Simulation summary

Task: estimate the PW91 result for LaTaO₄ [P4̄m2, #115].
Answer: reciprocal of the direction-averaged inverse hole effective mass 4.689 mₑ

Q: What does PBE+D3(BJ) give for VPt₂Se₄Te₂ [C2/m, #12] (uniaxially strained by +1.6% along [010], zero transverse strain)?
A: The electronic DOS in a window of about ±0.2 eV centered on the Fermi energy is 0.564 states/eV per atom, the degree of spin polarisation around E_F is 61.89 %, the largest on-site spin moment is 1.545 μB, the strain energy E_s is 2.024 meV per atom and the σ (uniaxial, tension positive) is 1.984 GPa.